Calculations on a Ga atom (bonded to 5 O; 3.24 Å from the defect) at an O vacancy (charge 0; the missing O was bonded to 2 Ga and 1 Zn; nearest metals Ga at 2.3 Å, Zn at 2.7 Å, Ga at 3.1 Å, Ga at 3.2 Å and Zn at 3.5 Å) in amorphous InGaZnO4 with r2SCAN (remark: not checked against measurements; a learned potential made the glass; includes a lasting rearrangement of the glass; with the core hole its sign may differ) yield an initial-state Ga 1s binding-energy shift (relative to its element's mean in the defect-free film) of 0.21 eV and an initial-state Ga 1s binding-energy shift (relative to the same atom without the defect) of 0.07 eV.

Calculations on the reaction O(surface) + 2 HF(g) → 2 F(surface) + H2O(g) on (101) surface of α-cristobalite SiO₂ at an initial F coverage of 4.9 nm⁻², after substitution of 2 F for each of 0.6 O atoms per nm² (in-plane supercell area: 1.63 nm2) with HSE06//r²SCAN+rVV10 (remark: not checked against measurements) yield a mean reaction energy (from zero up to this coverage) of -0.66 eV.

With r2SCAN, we obtain for Sn at the Σ13 (431)[-111] symmetric tilt grain boundary in bcc Mo (replacing the most tightly squeezed molybdenum atom, one solute atom for every 1.01 nm²) (remark: this method missed its lab check) a segregation energy from a substitutional site in bulk Mo (negative if bound) of -0.21 eV.

Calculations on a Ga atom (with a share of the trapped electrons; neighbours O at 1.85, 1.88 and 1.90 Å; nearest metal In at 2.55 Å; 1.7 Å from the defect) at an O vacancy (charge 0; the missing O was bonded to 1 In, 1 Ga and 2 Zn; nearest metals Ga at 1.7 Å, In at 1.9 Å, Zn at 2.4 Å, Zn at 2.9 Å and Zn at 2.9 Å) in amorphous multicomponent oxide with In, Ga and Zn cations in a mole ratio of 3:1:2 with r²SCAN ΔSCF (remark: not checked against measurements; a learned potential made the glass; includes a lasting rearrangement of the glass) yield a core-level Ga 2p binding-energy shift (relative to its element's mean in the defect-free film) of -0.16 eV.

Calculations on the reaction Hf(NEtMe)4 → C12H31HfN4* + H* (by C-H scission; Hf(NEtMe)4 = tetrakis(ethylmethylamido)hafnium) at a full inhibitor layer of bis(dimethylamino)dimethylsilane (bound by SiMe2(NMe2)2 → SiC6H17N2* + ½ H2; 1.9 per nm²) on bare ruthenium(0001) (1.57 nm² periodic slab model) with optB88-vdW//r²SCAN+rVV10 (remark: not checked against measurements; the inhibitors move aside, over an unknown barrier) yield a transition-state energy (relative to the separated reactants) of 0.35 eV, an activation barrier (from the adsorbed state) of 1.40 eV, a shift of the transition-state energy by the inhibitor (inhibited less uninhibited surface, each at its best site) of 2.97 eV and a reaction energy (from the separated reactants to the adsorbed products) of -0.31 eV.

Calculations on RuCp2 adsorbed on Si(100)-(2×1), with one NH2 and one H on each dimer, and every NH2 on the same side of the row (associative (non-dissociative) adsorption at 0.85 nm⁻²) with HSE06-D3//r²SCAN+rVV10 (remark: not checked against measurements) yield an adsorption energy (negative if bound) of -0.70 eV.

With HSE06, we obtain for the F_O–Hᵢ complex in monoclinic HfO₂ (P2₁/c) (charge +1, spin 1/2, on the O site with 3 Hf at a mean 2.08 Å, about C1 symmetry, nucleus: Hf with 7 O at 2.05 to 2.27 Å, 5.66 Å from the atom with the most spin) (remark: this charge is never the stable one) a net spin on the atom (in its Voronoi cell) of 0.009 electrons and a net d spin on the atom (in its PAW sphere) of 0.008 electrons.